Simulation summary

monoclinic Cu2Co3Fe in P2/m, No. 10; HISS; computed energy band gap: 0.00 eV
YScO3 in P21/m, on the lattice of LaScO3; evGW0@r2SCAN; computed energy band gap: 5.11 eV [measured: YScO3 (amorphous): band gap 6.0 eV (film)]
CaPbScIn in F-43m; r²SCAN; computed energy band gap: 0.00 eV
alpha-HgS, +0.8% equibiaxial strain in (11-20); HSE06+D3(BJ); computed energy band gap: 2.15 eV [measured: unstrained HgS (red HgS, P3121): band gap 2.1 eV]
LaScGa2 in P4/mmm, +1% uniaxial strain along [001], other dimensions held; HSE06; computed energy band gap: 0.00 eV
rhombohedral AlGa2Y4 in R-3m, No. 166, at the lattice parameters of Ca4Ga2Al; HSE06; computed energy band gap: 0.00 eV
trigonal Al2GaBP4 in P3m1, No. 156, +1% equibiaxial strain in (0001); HSE06; computed energy band gap: 1.48 eV
monoclinic GaIn2AlPSb3 in Pm, No. 6; r²SCAN; computed energy band gap: 0.00 eV
rhombohedral TiZr3S8 in R-3m, No. 166; CAM-B3LYP; computed energy band gap: 3.40 eV
orthorhombic Ca4SSe3 in Cmmm, No. 65; DD-RSH-CAM; computed energy band gap: 3.67 eV
trigonal GaCdInF6 in P312, No. 149, +2.4% equibiaxial strain in (0001); GW (G0W0@HSE06); computed energy band gap: 5.73 eV
SrSn5Te6 in C2/m; r²SCAN; computed energy band gap: 0.59 eV